At the DFT-PBEsol level, sodium hexafluoroiridate(IV) (No. 162) (at 7.5 GPa) shows a volume of 11.8 Å³/atom. According to DFT-PBEsol, GaAlCuCo2Ti (No. 38) has a reflectance at 589 nm of 53.02 %, a refractive index at 589 nm of 4.141, an extinction coefficient at 589 nm of 2.971, a refractive index at 193 nm of 1.504 and an extinction coefficient at 193 nm of 2.380. According to DFT (r2SCAN), Co2TiHfB6 (No. 12) has a shortest distance from Co to its first shell of neighbours of 1.976 Å and a longest distance from Co to its first shell of neighbours of 2.273 Å. According to DFT-PBEsol, WTaMoRu5 (Cm) has a volume of 14.4 Å³/atom. According to rev-vdW-DF2, Al2Ca2S5 (No. 164) (on the lattice of Ca2Al2Se5) has a mean electron mass of 0.29 m_e. At the DFT (r2SCAN) level, γ-trititanium pentoxide (+3% shear strain between [010] and [100]) shows a mean distance to the nearest neighbour of 1.945 Å, a shortest distance from O to its first shell of neighbours of 1.881 Å and a longest distance from O to its first shell of neighbours of 2.188 Å. According to PET-OMat-S (machine-learned potential), GdYSb2 (R-3m) has a shear modulus (Hill average) of 30.17 GPa, a Young's modulus (Hill average) of 76.57 GPa, an elastic constant C11 of 93.63 GPa, an elastic constant C12 of 30.14 GPa, an elastic constant C13 of 42.05 GPa and an elastic constant C33 of 81.33 GPa. At the r2SCAN+D3(BJ) level, CdClI (P21/m) shows a volume of 31.6 Å³/atom. According to PET-OMat-S (machine-learned potential), Co3PdNi4 (Cm) has a shear modulus (Hill average) of 89.55 GPa, a Young's modulus (Hill average) of 228.8 GPa, a Poisson's ratio (Hill average) of 0.278, a longitudinal speed of sound in a polycrystal of 5.562 km/s, a transverse speed of sound in a polycrystal of 3.087 km/s and an elastic Debye temperature of 454.3 K. At the DFT (r2SCAN) level, cobalt digermanide (No. 64) (-1% uniaxial strain along [100]) shows a volume of 14.0 Å³/atom. At the HISS level, Pt6Rh2Mn (No. 12) (on the lattice of MnRh2Ni6) shows a net moment of 0.54 μB/atom. At the EAM (force field) level, Al2CoFe4 (No. 166) shows a shear modulus (Hill average) of 65.58 GPa, a Young's modulus (Hill average) of 169.6 GPa, an elastic constant C11 of 249.3 GPa, an elastic constant C12 of 96.12 GPa, an elastic constant C13 of 74.15 GPa and an elastic constant C33 of 244.2 GPa. At the hybrid DFT (HSE06) level, Bi2Ag2NaRb3 (No. 6) shows a calculated band gap of 1.14 eV. According to hybrid DFT (HSE06), SrSn4Se4S (Immm) has a volume of 27.5 Å³/atom. According to PBEsol+SOC, Cu2USr2S5 (No. 12) (+4.5% shear strain between [001] and [010]) has a largest spin moment on one atom of 1.613 μB and a largest orbital moment on one atom, in size of 1.979 μB. At the SCAN level, AlB3N3P (No. 38) shows a volume of 8.6 Å³/atom.